Simulation summary

According to PBE, the (100) surface of Ga3As2Bi in I-4m2 (6.3 Å film) has a surface energy of 0.45 J/m2.

At the optB88-vdW level, the (010) surface of AlBN2 in Cm (4.0 Å film) (remark: doubtful: it includes the strain energy of another functional's geometry) shows a surface energy of 3.02 J/m2.

At the PET-MAD-S 1.6 (machine-learned potential) level, ordered Al$_{0.5}$Ga$_{0.5}$N(11-20) in P3m1 (4.8 Å film) shows a surface energy of 2.25 J/m2.

According to PBE, FeSi-type RuGe(001) (9.7 Å film) (remark: doubtful: it includes the strain energy of another functional's geometry) has a surface energy of 1.58 J/m2.